Simulation summary

reconstructed m-HfO2(001) with S_O substitutions at 8.5 nm⁻², introduced after reconstruction of the bare surface, recoil ejection of Hf from the surface, kick along the outward normal to the Hf atom, which has 2 Hf-O and 4 Hf-S bonds to the surface and lies 1.38 Å below the highest atom, 1.06 nm² cell at 0 K, one trajectory after a recoil of 14.1 eV, the departing fragment being the kicked atoms with any ligands that hung on them, less any that have broken away
functional: r2SCAN molecular dynamics
remark: may be off, as the trajectory didn't conserve energy well
force pulling the departing fragment back at t = 14.71 fs: 6.12 eV/Å
force pulling the departing fragment back at t = 27.79 fs: 4.31 eV/Å
force pulling the departing fragment back at t = 45.26 fs: 2.01 eV/Å
force pulling the departing fragment back at t = 63.25 fs: 2.21 eV/Å
force pulling the departing fragment back at t = 81.25 fs: 2.46 eV/Å
force pulling the departing fragment back at t = 102.25 fs: 0.63 eV/Å